{"compound": "ScHIBr", "space_group": "Cmc21", "method": "HSE06+D3", "theoretical least direct gap [eV]": 3.39, "density [g/cm³]": 5.13, "energy above competing phases [meV/atom]": 5}
{"compound": "CaMg₂Cd₂", "space_group": "P4/mbm, #127", "system": "wavelength: 633, thickness: 10", "method": "DFT-PBE", "least plasma energy over polarisations [eV]": 4.59, "reflectance at 633 nm [%]": 82, "plasmonic quality −ε1/ε2 at 633 nm": 1.93, "lightness L*": 92, "redness a*": -1, "yellowness b*": 7}
{"compound": "Ca2NBr", "space_group": "R-3m", "method": "DFT (r2SCAN)", "magnetic moment [μB per atom]": 0.00}
{"compound": "TlAsS4", "space_group": "Pnc2", "method": "DFT (r2SCAN)", "hole mass in the heaviest direction [mₑ]": 7.05, "holes' distance to the next band at their edge [eV]": 0.81, "electrons' least distance to the next band, among the states near their edge [eV]": 0.33, "holes' least distance to the next band, among the states near their edge [eV]": 0.06, "limited density-of-states mass of the electrons in r2SCAN [mₑ]": 0.81}
{"compound": "GaAsCl₈", "space_group": "P4̄, #81", "method": "r2SCAN+D4", "density [g/cm³]": 2.57, "energy above competing phases [meV/atom]": -18}
{"compound": "cubic Na₃PSe₄", "space_group": "I4̄3m, #217", "method": "G₀W₀@r2SCAN", "least direct gap by G0W0 from r2SCAN [eV]": 2.83, "excess of the least direct gap over the band gap by G0W0 from r2SCAN [eV]": 0.00}
{"compound": "NaCl-type KBr", "method": "r2SCAN+rVV10", "formation energy [eV per atom]": -1.98, "experiment": "formation enthalpy = -394 kJ/mol (298 K)"}
{"compound": "PbLaO₂Cl", "space_group": "Cmcm, #63", "method": "DFT (r2SCAN)", "density [g/cm³]": 6.80, "energy above competing phases [meV/atom]": 43, "cohesive energy [eV/atom]": 5.31}
{"compound": "BeGa₂O₄", "space_group": "Fd3̄m, #227", "method": "hybrid DFT (HSE06)", "theoretical least direct gap [eV]": 5.92}
{"compound": "NaBaPtH₃", "space_group": "P6₃/mmc, #194", "method": "DFT (r2SCAN)", "formation energy [eV per atom]": -0.55}
{"compound": "AgHgTaSe4", "space_group": "I-4", "method": "r2SCAN with spin-orbit coupling", "spin splitting at the conduction edge in r2SCAN [meV]": 0.000, "share of the valence edge's spins on one axis in r2SCAN [%]": 99, "spin splitting at the valence edge in r2SCAN [meV]": 61, "linear coefficient of the conduction edge's spin splitting in r2SCAN [eV Å]": 0.05, "linear coefficient of the valence edge's spin splitting in r2SCAN [eV Å]": 0.64}
{"compound": "Nb₂CSb₂", "space_group": "P3̄m1, #164", "method": "r2SCAN+rVV10", "highest plasma frequency of any direction [eV]": 5.98, "mean plasma frequency within the layers [eV]": 5.98}
{"compound": "D019 Fe₃Sn", "method": "DFT (r2SCAN)", "density [g/cm³]": 8.38, "energy above competing phases [meV/atom]": 64, "cohesive energy [eV/atom]": 4.25, "states at Fermi level [per eV per atom]": 0.56}
{"compound": "TlGe₃TeI₅", "space_group": "P3m1, #156", "method": "optB86b-vdW", "formation energy [eV per atom]": -0.29}
{"compound": "BaSrHf₂O₆", "space_group": "Cmcm, #63", "method": "GW (G₀W₀@r2SCAN)", "theoretical band gap [eV]": 6.01}
{"compound": "GaAlSe₂", "space_group": "P3̄m1, #164", "method": "r2SCAN+D4", "volume [Å³ per atom]": 25.0}
{"compound": "PbBi2Te2", "space_group": "P-3m1", "method": "DFT-PBEsol", "density [g/cm³]": 8.68, "states at Fermi level [per eV per atom]": 0.03}
{"compound": "BaLaAl₂O₆", "space_group": "P4/mmm, #123", "method": "DFT (r2SCAN)", "density [g/cm³]": 6.20, "energy above competing phases [meV/atom]": 100, "cohesive energy [eV/atom]": 6.21, "states at Fermi level [per eV per atom]": 0.50}
{"compound": "K₄TiWP₄", "space_group": "I222, #23", "method": "r2SCAN+rVV10", "density [g/cm³]": 3.00, "energy above competing phases [meV/atom]": 74, "cohesive energy [eV/atom]": 3.75}
{"compound": "Na₂Pb₂Te₃", "space_group": "R3̄m, #166", "method": "DFT (r2SCAN)", "remark": "without LO-TO splitting", "highest zone-center phonon [cm⁻¹]": 182}
{"compound": "Na₃Br₃(ClO₂)₂", "space_group": "C2/m, #12", "method": "DFT (r2SCAN)", "volume [Å³ per atom]": 21.3}
{"compound": "rock-salt YN", "method": "DFT (r2SCAN)", "density-of-states mass of the electrons [mₑ]": 0.641, "electron mass in the lightest direction [mₑ]": 0.223, "electron mass in the heaviest direction [mₑ]": 0.223, "electrons' distance to the next band at their edge [eV]": 5.00, "density-of-states mass of the holes [mₑ]": 1.282, "hole mass in the lightest direction [mₑ]": 0.505}
{"compound": "Mg₃AsCl₃", "space_group": "Pm3̄m, #221", "method": "r2SCAN+rVV10", "magnetic moment [μB per atom]": 0.00}
{"compound": "Sr₂AuSb", "space_group": "Fm3̄m, #225", "method": "hybrid DFT (HSE06)", "volume [Å³ per atom]": 30.9}
{"compound": "Nb₂GeB₂", "space_group": "P6̄m2, #187", "method": "DFT (r2SCAN)", "resistivity at 300 K of a square wire 8 nm wide in r2SCAN [μΩ cm]": 31.9}
{"compound": "delafossite CuAlO₂", "space_group": "R3̄m, #166", "system": "temperature: 300", "method": "DFT (r2SCAN)", "lattice thermal conductivity in its best direction at 300 K by the Boltzmann equation in r2SCAN [W/(m K)]": 72.85, "mean lattice thermal conductivity with one isotope of each element at 300 K by the Boltzmann equation in r2SCAN [W/(m K)]": 62.40, "mean width of the phonons, as a share of their frequency, at 300 K by the Boltzmann equation in r2SCAN [%]": 1.8, "share of the lattice thermal conductivity that is tunnelling between modes at 300 K by the Boltzmann equation in r2SCAN [%]": 0.0, "share of the heat-carrying phonons' scattering that is by four-phonon collisions at 300 K by the Boltzmann equation in r2SCAN [%]": 10, "free path beyond which half of the heat is carried at 300 K by the Boltzmann equation in r2SCAN [nm]": 81.2}
{"compound": "V₂Re₂FeSi", "space_group": "Cmmm, #65", "method": "DFT (r2SCAN)", "volume [Å³ per atom]": 12.9}
{"compound": "delta-Y₂S₃", "method": "DFT (r2SCAN)", "electron effective mass [electron masses]": 0.82}
{"compound": "YAu₂Al₂", "space_group": "I4/mmm, #139", "system": "element: Au", "method": "PBEsol, harmonic", "lowest optical phonon at Γ (negative if imaginary) by PBEsol [cm⁻¹]": 70, "highest phonon at Γ without the LO shift by PBEsol [cm⁻¹]": 318, "lowest phonon among the waves that double the cell (negative if imaginary) by PBEsol [cm⁻¹]": 45, "most imaginary phonon (negative, or 0 if there is none) by PBEsol [cm⁻¹]": 0, "top of the phonon spectrum by PBEsol [cm⁻¹]": 338, "mean phonon frequency by PBEsol [cm⁻¹]": 161}
{"compound": "Rb₆HgS₄", "space_group": "P6₃mc, #186", "method": "a switching path (energies and Berry phases in r2SCAN+rVV10)", "ideal switching field [MV/cm]": 133.0}
{"compound": "Na₂TlAs₅S₉", "space_group": "P1, #1", "method": "at 0 K, r2SCAN+rVV10", "largest clamped Pockels coefficient r [pm/V]": 11.66, "largest clamped n³r [pm/V]": 234.6, "clamped n³r over the permittivity along the field in the best direction [pm/V]": 18.30}
{"compound": "cubic PrAlO₃", "method": "DFT (r2SCAN)", "change of the mean refractive index with pressure [10⁻³ per GPa]": -0.22, "largest stress-optic coefficient [per TPa]": 1.75, "largest acousto-optic figure of merit for longitudinal sound [10⁻¹⁵ s³/kg]": 0.15, "largest Brillouin figure n⁷p²/ρv [10⁻⁹ m² s/kg]": 1.4}